Computed values

crystal	case	functional	remark	log10 of the surface mass-transport diffusivity δD in cm³/s at 100 °C (across [-110], stoichiometric crystal)	log10 of the surface mass-transport diffusivity δD in cm³/s at 300 °C (across [-110], stoichiometric crystal)	log10 of the surface mass-transport diffusivity δD in cm³/s at 400 °C (across [-110], stoichiometric crystal)
molybdenum adatom on the mixed molybdenum–silicon-terminated (110) face of MoSi2 in the C11b structure	ideal cut	RPBE + transition-state theory with r2SCAN vibrations	the same calculation in r2SCAN missed its lab check on pure metals' adatoms; its lowest form is Mo on Si's site plus Si adatom; uses lower magnetic states in which it wasn't relaxed; this ideal face wouldn't be stable in equilibrium; may not be converged with the cell's size	-55.0	-39.3	-34.9